Computed values

Calculations on orthorhombic SrSnS2 (Amm2) with PBEsol yield a heat of formation of -1.3 eV per atom. With PET-OMat-S (machine-learned potential), we obtain for WRuCo4 (F-43m) a heat of formation of 0.1 eV per atom. With HSE06, we obtain for Sr3PbCu2O6 (P-1) (P-1 order with 39% unlike pairs) (remark: doubtful: this method may have relaxed the cell to another structure than the given one) a theoretical VBM–CBM gap of 0.8 eV. Calculations on hexagonal GeC (P63/mmc) ([0001] axis strained uniaxially by -3.6%) with LDA (remark: without LO-TO splitting) yield a top zone-centre optical mode of 894 cm^-1. With PBEsol, we obtain for tetragonal Nb2In (I4/mmm) a K0 of 144 GPa. With HLE17, we obtain for YAB (YAl3B4O12) (R32) (remark: doubtful) an electron band mass of 4.79 mₑ. With HSE12, we obtain for Sr2Ni3ZnGe4 (P-4m2) a volume per atom of 18 Å^3/atom. With r2SCAN, we obtain for orthorhombic Rb2MnBr4 (Fmmm) a distance from bromine to the furthest atom in its first coordination sphere of 2.676 Å. With PBEsol, we obtain for orthorhombic Mn2NiAl2B2 (Cmmm) a volume per atom of 10 Å^3/atom. With HSE12s+SOC, we obtain for cubic CaLi (Pm-3m) a theoretical VBM–CBM gap of 0.0 eV. Calculations on high-pressure orthorhombic FeP4 with BLYP yield an electron band mass of 0.59 mₑ. With PET-OMat-S (machine-learned potential), we obtain for rhombohedral Mg2Cd5Se2Te5 (R3m) an arithmetic mean of the Voigt and Reuss shear moduli of 13.81 GPa, a Hill Young's modulus EH of 36.79 GPa, a C11 of 58.34 GPa, a C12 of 27.30 GPa, a C13 of 23.75 GPa and a C33 of 63.30 GPa. Calculations on orthorhombic BaSr2FeO5 (Immm) (ferromagnetic order) with PBEsol yield a DOS within ~0.2 eV of EF of 0.419 states/eV per atom and a spin polarisation of the electronic states near the Fermi level of -88.71 %. With r²SCAN+rVV10, we obtain for monoclinic NbSnPt2S8 (C2/m) a volume per atom of 20 Å^3/atom. With SG4, we obtain for tetragonal Zr3RuZn2 (I4/mmm) (ordering with I4/mmm symmetry, 56% of pairs unlike) (remark: doubtful: it includes the strain energy of another functional's geometry) a heat of formation of -0.4 eV per atom. Calculations on Zr3Ta3In2 (I4mm) with HSE06 yield a DOS within ~0.2 eV of EF of 0.601 states/eV per atom. Calculations on trigonal TiNi2Si6 (P-3m1) (-1% (0001) biaxial strain) with TASK yield a DOS within ~0.2 eV of EF of 0.301 states/eV per atom. With r²SCAN+rVV10, we obtain for Y4Ag2ZnGa (R-3m) a volume per atom of 23 Å^3/atom. Calculations on SbGaO3 (Pnma) with r2SCAN yield a volume per atom of 11 Å^3/atom. Calculations on Pd3Ni3Ag2AuGa6 (R3) with r2SCAN yield a DOS within ~0.4 eV of EF of 0.457 states/eV per atom. With PBEsol, we obtain for monoclinic Cd3S2Te (Cm) (P1 ordering) (remark: doubtful: it relaxed to a cell whose proportions differ from the given one's by over 8%) a heat of formation of -0.5 eV per atom. Calculations on Zr6AuSn (Pm-3) with PET-OMAD-S (machine-learned potential) yield a longitudinal sound velocity vl (polycrystalline) of 4.516 km/s, a transverse sound velocity vt of the polycrystalline aggregate of 2.405 km/s and a Debye temperature (elastic) of 290.9 K. With HSE06, we obtain for orthorhombic In4AlP4Sb (Imm2) (at 2 GPa) (remark: doubtful) a k at 589 nm of 0.229. Calculations on tetragonal Mg2ZnO3 (I4/mmm) (+1% (100) biaxial strain) with PBEsol yield a static εr of 15. With r2SCAN, we obtain for hexagonal Hf6IrGa2 (P-62m) (at 8 GPa) a DOS within ~0.2 eV of EF of 0.868 states/eV per atom. Calculations on hexagonal TiMo2TaS8 (P-6m2) with r²SCAN+rVV10 yield a volume per atom of 19 Å^3/atom. With HSE06, we obtain for monoclinic Hg3Zn2Te5 (Cm) a volume per atom of 33 Å^3/atom. Calculations on orthorhombic Pt2Co5Cu (Cmmm) with LDA yield a volume per atom of 11 Å^3/atom. Calculations on triclinic C7H10O5 (P1) (at 2 GPa) with HSE06+D3(BJ) yield a theoretical VBM–CBM gap of 6.5 eV. Calculations on tetragonal HfNi4S4 (I-42m) with r2SCAN yield a heat of formation of -0.6 eV per atom. With PBEsol+D3, we obtain for monoclinic MgLi2SiS4 (C2) an energy relative to the I-42m ordering of -4.175 meV atom⁻¹. Calculations on triclinic MnTiF6 (P-1) (-3% (010) biaxial strain) with HLE16 yield a largest single-site spin moment (m_max) of 4.721 Bohr magnetons.